Computed values

CH3CH2I on the Ru(0001) surface at a 2,4-dimethylpentadienyl precoverage of 1.3 nm⁻² (1.59 nm² cell, dmpd: 2,4-dimethylpentadienyl) was studied in r2SCAN+rVV10//rev-vdW-DF2 (remark: the same calculation in rev-vdW-DF2 missed its lab check on clean surfaces; the clean surface's cell may differ in width), where its shift in adsorption energy vs. the clean surface (positive if weaker) equals 0.18 eV. Within optB88-vdW//rev-vdW-DF2, Rh(EtCp)(CO)2 adsorbed on Rh(111) precovered with 10.2 H per nm² (1.57 nm² cell) (remark: the same calculation in rev-vdW-DF2 missed its lab check on clean surfaces; it may split as it lands) is found to have a shift in adsorption energy vs. the clean surface (positive if weaker) of 0.27 eV.